DFT results

At the r²SCAN+rVV10 level, C₁₂H₁₁NO₂S₂ (P-1) shows a nearest-neighbour bond length d(C–H) of 1.08 angstrom, a nearest-neighbour bond length d(C–N) of 1.34 angstrom, a nearest-neighbour bond length d(C–O) of 1.36 angstrom, a shortest C–C bond length of 1.37 angstrom, a nearest-neighbour bond length d(N–S) of 1.65 angstrom and a nearest-neighbour bond length d(C–S) of 1.72 angstrom.
At the r²SCAN level, NaLi₂Np₃S₆ (C2/m) shows a heat of formation of -1.90 eV/atom.
At the r²SCAN+rVV10 level, Au₃Sb₂Te₂ (P-1) shows a 5s orbital population per Te atom (occupied states) of 1.9, a barycentre of the filled part of the Te 5s band referenced to the Fermi energy of -11.55 eV, a 5p orbital population per Te atom (occupied states) of 4.3 and a barycentre of the filled part of the Te 5p band referenced to the Fermi energy of -3.15 eV.
According to r²SCAN, Ni₈Si₂As (C2/m) has a 4p orbital population per As atom (occupied states) of 3.8 and a barycentre of the filled part of the As 4p band referenced to the Fermi energy of -5.47 eV.
At the r²SCAN level, Y3Zn3Si (Imm2) shows an elastic stiffness constant C11 of 95.1 GPa, an elastic stiffness constant C12 of 58.5 GPa, an elastic stiffness constant C13 of 43.5 GPa, an elastic stiffness constant C22 of 134 GPa, an elastic stiffness constant C23 of 44.8 GPa and an elastic stiffness constant C33 of 138 GPa.
At the r²SCAN level, Nb₅Se₄ (I4/m) shows a Fermi-level density of states of 0.53 per eV per atom.
According to r²SCAN, half-Heusler TbNiSb has a splitting of the top two valence bands of 0.00 eV.
At the r²SCAN level, Ti₃MoZn (Cmcm) shows a zz component of the Mo electric-field-gradient tensor in its principal axis system of -2.47 ×10²¹ V/m², a η of the EFG at Mo of 0.01, a modulus of the molybdenum nuclear quadrupole coupling e²Qq/h of 1.31 MHz, a Mo NQR frequency ν_NQR (highest line) of 0.394 MHz, a zz component of the Zn electric-field-gradient tensor in its principal axis system of 0.10 ×10²¹ V/m² and a η of the EFG at Zn of 0.80.